Computed values

NbAlO4 [C2/m] was studied in DFT (r2SCAN), where its shortest Nb–O distance equals 1.79 Å and its shortest Al–O distance equals 1.81 Å.
Within DFT (r2SCAN), Y2Sc3Pt2 [C2/m] is found to have a shortest Sc–Pt distance of 2.73 Å and a shortest Y–Pt distance of 2.96 Å.
Within DFT (r2SCAN), BaPdF4 [Fddd] is found to have a shortest Pd–F distance of 2.01 Å and a shortest Ba–F distance of 2.65 Å.
MgTi14O25 [C2/c] was studied in r2SCAN+U, where its shortest Ti–O distance equals 1.81 Å and its shortest Mg–O distance equals 2.01 Å.
Within DFT (r2SCAN), Si19Te8 [R3c] is found to have a nearest-neighbour Si–Si distance of 2.35 Å and a shortest Si–Te distance of 2.59 Å.
In5CoZr [P4/mmm] was studied in DFT (r2SCAN), where its shortest Co–In distance equals 2.66 Å, its nearest-neighbour In–In distance equals 2.89 Å and its shortest Zr–In distance equals 3.14 Å.
NiRhNbO6 [P42nm] was studied in r2SCAN+U, where its shortest Rh–O distance equals 1.91 Å, its shortest Nb–O distance equals 1.96 Å and its shortest Ni–O distance equals 1.99 Å.
Within r2SCAN+rVV10, CaSr11Sb9 [Iba2] is found to have a nearest-neighbour Sb–Sb distance of 2.87 Å, a shortest Ca–Sb distance of 3.09 Å and a shortest Sr–Sb distance of 3.17 Å.
RhAgS2 [P63/mmc] was studied in DFT (r2SCAN), where its shortest Ag–S distance equals 2.37 Å and its shortest Rh–S distance equals 2.37 Å.
CaPd3Au [Imma] was studied in DFT (r2SCAN), where its nearest-neighbour Pd–Pd distance equals 2.64 Å, its shortest Pd–Au distance equals 2.70 Å and its shortest Ca–Pd distance equals 2.79 Å.
NbTi6Sb [Amm2] was studied in DFT (r2SCAN), where its nearest-neighbour Ti–Ti distance equals 2.73 Å, its shortest Ti–Nb distance equals 2.78 Å and its shortest Ti–Sb distance equals 2.88 Å.
Within DFT (r2SCAN), GaCdLiF6 [P-31c] is found to have a shortest Ga–F distance of 1.89 Å, a shortest Li–F distance of 2.00 Å and a shortest Cd–F distance of 2.24 Å.